DFT results

Q: What does DFT-r2SCAN give for the calcium magnesium bismuth nitride CaMg3Bi2N6 in #1 (remark: without LO-TO splitting)?
A: The highest optical phonon frequency at Γ is 664 cm⁻¹.

Task: estimate the DFT-r2SCAN result for Sr2AuAl7 intermetallic in #115.
Answer: calculated electronic band gap 0.0 eV

Q: What does HISS+SOC give for yttrium monoaluminate in #26?
A: The calculated smallest direct gap is 6.958 eV.

Task: estimate the PET-OMAD-S (machine-learned potential) result for the strontium platinum gallium silicide SrPtGa2Si in #107.
Answer: compression modulus 83 GPa

Q: What does DFT (LDA) give for the strontium lanthanum gold sulfide SrLaAuS3 in #63?
A: The calculated smallest direct gap is 1.448 eV.

Q: What does PET-OMat-S (machine-learned potential) give for Pd4Se in P-421c (-3% biaxial strain in the (001) plane, other dimensions held)?
A: The lowest q = 0 optical phonon frequency ν_opt (minus sign if imaginary) is 69.85 cm⁻¹.

Q: What does TPSS give for strontium dioxide in #71 (remark: doubtful: it includes the strain energy of another functional's geometry)?
A: The ΔHf is -1.9 eV per atom.
Experiment gives SrO2 (I4/mmm) a formation enthalpy of -641.42 kJ/mol, or -2.216 eV/atom (298 K).

Task: estimate the DFT-r2SCAN result for SrMg2Cu intermetallic in #160.
Answer: resistivity–mean free path product in the basal plane 11.07 10⁻¹⁶ Ω m² and c-axis resistivity scaling figure of merit (ρ0λ) 19.36 10⁻¹⁶ Ω m²

Task: estimate the RS-DDH result for potassium lanthanum tetrafluoride in #123.
Answer: calculated electronic band gap 11.4 eV

Q: What does DFT-PBEsol give for the strontium aluminum carbide SrAl2C2 in #164 (-1% isotropic strain within the (0001) plane) (remark: without LO-TO splitting)?
A: The highest optical phonon frequency at Γ is 583 cm⁻¹.

Task: estimate the r²SCAN+rVV10 result for Hf1 Se2 Te2 Zr1 in #12 (-2.4% isotropic strain within the (100) plane).
Answer: D(E) averaged from about 0.2 eV below to about 0.2 eV above EF 0.142 states/eV per atom, E(ε) − E(0) 11.48 meV per atom and mean biaxial stress (tension positive) -2.713 GPa

Q: What does DFT-r2SCAN give for ordered Sn0.5Ge0.5 in #166 (-2% isotropic strain within the (0001) plane)?
A: The perpendicular strain ε⊥ along the (0001) normal is 1.139 %.